F-bearing a-HfO$_2$ in a rearranged geometry after 1:2 exchange of O for F at 3.3 O sites/nm², 1.20 nm² surface cell by r²SCAN+rVV10 (remark: a rebuilt layer, which a real surface needn't reach; from a provisional projection; one patch of a glass that a learned potential made; the slab may be too thin) -> bond-averaged F-Hf ICOHP for added F atoms with Hf coordination number 1 -7.30 eV, ICOBI bond index of the F–Hf bonds, averaged over added F with Hf coordination number 1 0.86